Computed values

MgHfO3 (R3c) by DFT (r2SCAN) -> magnetization M 0.00 μB/atom